Simulation summary

Ag2Cu3NiSn2 (Pm, #6) by r2SCAN meta-GGA -> density ρ 9.446 g/cm³, average nearest-neighbor distance 2.652 Å, a 4.672 Å, lattice parameter b 4.412 Å, unit-cell edge length c 5.992 Å, cell angle beta (conventional cell) 90.08 deg
VPt3Se6Te2 (P3m1) by SCAN+rVV10 -> magnetic moment 0.1 Bohr magnetons per atom
SbBSe (R-3m, #166) by rVV10 -> elastic constant C33 73.82 GPa, elastic constant C44 10.26 GPa, Poisson's ratio (Hill) 0.324
ZrSeTe (C2/m, #12) by HSE06 hybrid DFT -> theoretical E_gap 0.0 eV
CsCoS2 (R3m) by HSE06 hybrid DFT -> theoretical direct gap E_g,dir 2.339 eV, Voigt–Reuss–Hill shear modulus 43.72 GPa, Young's modulus (Voigt–Reuss–Hill average) 107.9 GPa, elastic constant C11 144.4 GPa, elastic constant C12 38.33 GPa, elastic constant C13 27.98 GPa
Pb2Cr3As2O2 (I-4m2), -2% biaxial strain in the (001) plane by DFT (PBEsol) -> magnetic moment 0.4 Bohr magnetons per atom
HgInPS (R3m, #160), keeping the HgInPSe lattice by HSE06 hybrid DFT -> theoretical E_gap 0.7 eV
SnBiSbTe4 (P21/m) by HSE06 hybrid DFT -> theoretical direct gap E_g,dir 0.671 eV